Computed values

Compound  Space group  Case  Functional  E_form (EF at midgap) [eV]
B-type scandium oxide  No. 12  holmium dopant on a scandium site, site 4i at 0.14 0 0.49, in the growth that favours it most  r2SCAN with HSE06 band edges  0.27
Bi4Cu4S9  Pnma  N on S's site, site 4c at 0.19 0.25 0.25, in the growth that favours it most  r2SCAN with HSE06 band edges  2.69